At the r2SCAN level, the Ta(Hf)-Al(Hf) complex in HfO2 in Pca2_1 (remark: some electrons of Al_Hf–Ta_Hf(-5) may be the host's own; Al_Hf–Ta_Hf(-5) may not be converged; some electrons of Ta_Hf(-4) may be the host's own) shows an Eb (energy cost of separating the pair) for Al(Hf)⁻ + Ta(Hf)⁴⁻ ⇌ (Al(Hf)–Ta(Hf))⁵⁻ of -0.27 eV.